- YGeTe3 (P21/c): DFT-r2SCAN minimum swap energy ΔE_swap over pairs of unlike atoms 1.74 eV
- B2 IrAl (Pm-3m): DFT-r2SCAN minimum swap energy ΔE_swap over pairs of unlike atoms 4.10 eV
- Sr2GaPbN (P21/m): r²SCAN+rVV10 minimum swap energy ΔE_swap over pairs of unlike atoms 1.54 eV
- GaCo2Y (No. 51), elements: metals: DFT-r2SCAN minimum swap energy ΔE_swap over pairs of unlike atoms 0.39 eV
- PaRbSb2 (No. 166), elements: metals: r²SCAN+rVV10 minimum swap energy ΔE_swap over pairs of unlike atoms 4.00 eV
- TaGaCs2Se5 (No. 5), elements: metals: r²SCAN+rVV10 minimum swap energy ΔE_swap over pairs of unlike atoms 1.64 eV
- Ti5Si (No. 155): DFT-r2SCAN minimum swap energy ΔE_swap over pairs of unlike atoms 1.01 eV
- Cu4Y5Sb3 (No. 164), elements: metals: DFT-r2SCAN minimum swap energy ΔE_swap over pairs of unlike atoms 1.26 eV
- MoPt3 (C2/m), elements: metals: DFT-r2SCAN minimum swap energy ΔE_swap over pairs of unlike atoms 0.23 eV
- alpha-yttrium trialuminide, elements: metals: DFT (LDA) minimum swap energy ΔE_swap over pairs of unlike atoms 3.14 eV
- TiCu2SrS4 (No. 152), elements: metals: DFT-HSE06 minimum swap energy ΔE_swap over pairs of unlike atoms 1.49 eV
- ScZn2AgO4 (No. 164), elements: metals: DFT-HSE06 minimum swap energy ΔE_swap over pairs of unlike atoms 1.21 eV
- Co3Ge2 (No. 166): DFT-r2SCAN minimum swap energy ΔE_swap over pairs of unlike atoms 1.83 eV
- Ti6Ge5 (No. 72): DFT-r2SCAN minimum swap energy ΔE_swap over pairs of unlike atoms 3.64 eV
- Ba5Ge2Te2 (No. 64), elements: metals: DFT-r2SCAN minimum swap energy ΔE_swap over pairs of unlike atoms 1.30 eV
- Pt7Sc (No. 225), elements: metals: DFT-r2SCAN minimum swap energy ΔE_swap over pairs of unlike atoms 0.10 eV
- Cd4Te3Se (Pmn21): DFT-r2SCAN minimum swap energy ΔE_swap over pairs of unlike atoms 3.83 eV
- Al2CaC2 (No. 164), elements: metals: DFT-r2SCAN minimum swap energy ΔE_swap over pairs of unlike atoms 5.55 eV
- TaSnGaO6 (No. 102), elements: metals: DFT (LDA) minimum swap energy ΔE_swap over pairs of unlike atoms 0.06 eV
- Ni2CsTe3 (No. 166), elements: metals: r²SCAN+rVV10 minimum swap energy ΔE_swap over pairs of unlike atoms 2.22 eV
- NaCo2ThN2 (P-4m2), elements: metals: DFT-r2SCAN minimum swap energy ΔE_swap over pairs of unlike atoms -0.59 eV
- BaHgTe2 (I4/mcm), elements: metals: r²SCAN+rVV10 minimum swap energy ΔE_swap over pairs of unlike atoms 1.79 eV
- Ir5FeHf2B2 (No. 127), elements: metals: DFT-r2SCAN minimum swap energy ΔE_swap over pairs of unlike atoms 1.05 eV
- GeOsS (No. 14), elements: metals: r²SCAN+rVV10 minimum swap energy ΔE_swap over pairs of unlike atoms 5.52 eV